Simulation summary

With PBEsol (partly with r2SCAN force constants) + T-matrix, we obtain for Re on Mg's site in MgO [Fm-3m] (charge -1) (remark: not checked against measurements; the defect's scattering is probably a little low; a charged defect's resonance can depend on the cell's size) a lowest phonon scattering resonance frequency (sharp or broad) from phase-shift analysis of 4.2 THz. Calculations on interstitial W in diamond cubic Si [Fd-3m] (neutral) with HSE06 (partly with r2SCAN force constants) + T-matrix (remark: not checked against measurements; from a small supercell, whose images affect the defect strongly) yield a lowest phonon scattering resonance frequency (sharp or broad) from phase-shift analysis of 5.5 THz. With HSE06 (partly with r2SCAN force constants) + T-matrix, we obtain for a Sb atom occupying an In lattice site in ZB indium arsenide (in the q = +2 charge state) (remark: not checked against measurements; the defect's scattering is probably a little low; a charged defect's resonance can depend on the cell's size) a lowest phonon scattering resonance frequency (sharp or broad) from phase-shift analysis of 2.4 THz. Calculations on Ta at an interstitial site in 3C-silicon carbide (in the q = +3 charge state) with HSE06 (partly with r2SCAN force constants) + T-matrix (remark: not checked against measurements; the defect's scattering is probably a little low; a charged defect's resonance can depend on the cell's size; from a small supercell, whose images affect the defect strongly; rough, as a distortion around the defect is nearly unstable) yield a lowest phonon scattering resonance frequency (sharp or broad) from phase-shift analysis of 2.9 THz. With HSE06 (partly with r2SCAN force constants) + T-matrix, we obtain for a substitutional Sb dopant in diamond (carbon) (zero net charge, N↑ − N↓ = 1) (remark: not checked against measurements; leaves out scattering by the defect's spin or reorientation; rough, as its electronic state depends on the k-points; the force constants are rough) a lowest phonon scattering resonance frequency (sharp or broad) from phase-shift analysis of 5.5 THz. With HSE06 (partly with r2SCAN force constants) + T-matrix, we obtain for V on Ge's site in diamond-cubic Ge [Fd-3m] (charge -1, 2 unpaired electrons) (remark: not checked against measurements; leaves out scattering by the defect's spin or reorientation; from a small supercell, whose images affect the defect strongly) a lowest phonon scattering resonance frequency (sharp or broad) from phase-shift analysis of 2.3 THz. Calculations on a Sn atom occupying an Al lattice site in corundum (alumina) (in the q = -1 charge state) with PBEsol (partly with r2SCAN force constants) + T-matrix (remark: not checked against measurements; the defect's scattering is probably a little low; a charged defect's resonance can depend on the cell's size) yield a lowest phonon scattering resonance frequency (sharp or broad) from phase-shift analysis of 3.3 THz. Calculations on a Be atom occupying a Ga lattice site in indium gallium zinc oxide [R3m, rhombohedral] (modeled as ordered, charge state q = +1) with r2SCAN + T-matrix (remark: not checked against measurements; the defect's scattering is probably a little low; a charged defect's resonance can depend on the cell's size; the real, disordered material conducts heat much less well) yield a lowest phonon scattering resonance frequency (sharp or broad) from phase-shift analysis of 2.2 THz. With PBEsol (partly with r2SCAN force constants) + T-matrix, we obtain for a Bi atom occupying an Al lattice site in wurtzite aluminum nitride (uncharged) (remark: not checked against measurements) a lowest phonon scattering resonance frequency (sharp or broad) from phase-shift analysis of 2.2 THz. Calculations on Ti at an interstitial site in boron nitride [F4̄3m, cubic] (uncharged) with PBEsol (partly with r2SCAN force constants) + T-matrix (remark: not checked against measurements; from a small supercell, whose images affect the defect strongly) yield a lowest phonon scattering resonance frequency (sharp or broad) from phase-shift analysis of 8.3 THz. Calculations on a Sb atom occupying a Be lattice site in wurtzite beryllium oxide (in the q = +1 charge state) with r2SCAN + T-matrix (remark: not checked against measurements; the defect's scattering is probably a little low; a charged defect's resonance can depend on the cell's size) yield a lowest phonon scattering resonance frequency (sharp or broad) from phase-shift analysis of 1.8 THz. With HSE06 (partly with r2SCAN force constants) + T-matrix, we obtain for a B atom occupying a P lattice site in cubic aluminum phosphide (neutral defect with 2 unpaired electrons) (remark: not checked against measurements; leaves out scattering by the defect's spin or reorientation; rough, as its electronic state depends on the k-points; rough, as an atom is too loosely held to be harmonic) a lowest phonon scattering resonance frequency (sharp or broad) from phase-shift analysis of 1.9 THz.